Pb$_{2}$GaTaO$_{6}$(02$\bar{2}$1) slab in No. 146 | r²SCAN | specific surface energy 0.93 J/m2
dysprosium oxyfluoride (DyOF) in No. 129, (201) surface | r²SCAN | specific surface energy 1.01 J/m2
lanthanum dititanate (La$_{2}$Ti$_{2}$O$_{7}$) in No. 4 | r²SCAN+U | net spin moment 0.00 Bohr magnetons per atom
Pb2Ti3O8 in R-3m | r²SCAN | net spin moment 0.00 Bohr magnetons per atom
Ag$_{2}$Cd$_{2}$P$_{3}$S$_{9}$ in No. 5 | HSE06 | volume per atom 24.3 A^3/atom
NbPtAl in No. 74 | r²SCAN | heat of formation -0.79 eV atom⁻¹
MoCr$_{2}$C$_{2}$ in No. 63 | r²SCAN | ρ 7.21 g/cm3 | decomposition energy (negative if stable) 136 meV atom⁻¹ | cohesive energy 5.50 eV atom⁻¹ | D(E$_{F}$) 0.62 per eV per atom
Ir2PtIn2S2 in C2/m | HSE06 | heat of formation -0.51 eV atom⁻¹